Q: What does transition-state theory on HSE06-D3(BJ)//r2SCAN+rVV10 give for the reaction C5H13O2Si* + H2O → C5H14O3Si + H* at a full inhibitor layer of trimethoxy(propyl)silane (bound by Si(nPr)(OMe)3 + H* → SiC5H13O2* + CH4O; 2.8 per nm²) on OH-terminated amorphous SiO2 (4.1 OH nm⁻²) (cell footprint 1.45 nm², gas pressure set to 10 Pa) (remark: r2SCAN+rVV10 missed its lab check on layers' densities and losses; one patch of a glass that a learned potential made; the slab has a lower form)?
A: The activation energy of the reaction from the adsorbed state, from the local Arrhenius slope at 250 °C is 1.34 eV, the log10(k/s⁻¹) from the adsorbed state at 250 °C is -1.5, the log10 of the backward rate constant (s⁻¹) at 250 °C is 4.5 and the log10 of the reactive sticking coefficient at 250 °C is -14.9.